Q: What does r²SCAN+rVV10 give for the 180° domain wall parallel to (31-40) in AlN (wurtzite, P6_3mc) (at -2% biaxial strain transverse to the polar axis, IDB* domain wall, kink-to-kink distance 3½ cells, step carried by the kinks already present) (remark: this method missed its lab check)?
A: The expansion across the wall is 3 pm.

Task: estimate the r²SCAN+rVV10 result for the 180° domain wall on (21-30) in wurtzite GaN (an IDB* with a kink every 2½ cells, whose step moves those kinks, at +5% biaxial strain across the polar axis) (remark: this method missed its lab check).
Answer: expansion across the wall 6 pm